At the CHGNet 0.3.0 (machine-learned potential) level, the CeFeSi(100) surface (P4/nmm, No. 129) (10.0 Å film) shows a surface energy of 0.9 J/m2.

According to GGA-PBEsol, the Te$_8$S(100) surface (C2, No. 5) (14.7 Å film) has a surface energy of 0.2 J/m2.